DFT results

Calculations on a Hf dopant on an Al site neighboring a N interstitial in w-AlN (charge +1, spin 1/2, about C1 symmetry, nucleus: Al with 4 N at 1.85 to 1.87 Å, 2.75 Å from the atom with the most spin) with DD-PBE0 on HSE06 geometries (remark: the isotropic part lacks core polarization) yield an isotropic ²⁷Al hyperfine coupling a of 57.7 MHz and an axial ²⁷Al hyperfine coupling b (A∥ = a + 2b) of 7.30 MHz.

With hybrid DFT (HSE06), we obtain for an Os dopant on an Al site in alpha-Al2O3 (charge +1, spin 1, about C1 symmetry, nucleus: Al with 6 O at 1.83 to 2.00 Å, 2.87 Å from the atom with the most spin) (remark: not fully relaxed; the isotropic part lacks core polarization) an isotropic ²⁷Al hyperfine coupling a of 9.13 MHz and an axial ²⁷Al hyperfine coupling b (A∥ = a + 2b) of 0.94 MHz.